Simulation summary

- amorphous SiO2 with 4.1 OH per nm², Sb atom (in ClSb; bonded to Cl, and to 2 O of the surface) of the adsorbed product of the step O-H* + O-SbCl2* → (O)2SbCl* + HCl (earlier: SbCl3 binds at O-H and loses Cl as HCl), coverage 0.69 per nm²: PBEsol ΔSCF on r2SCAN+rVV10 geometries (remark: its lab check passed, but had no case like this; one small patch, and a learned potential made the glass; the surface is metastable, as it has a lower form; its calibration, in a metal, may not carry over; the product may have lower forms; less sure, as electrons probably drifted into a level that the hole pulls down) Sb 3d5/2 core-level binding energy (CLBE, from the surface's pre-adsorption vacuum level, aligned to one measured peak) 536.86 eV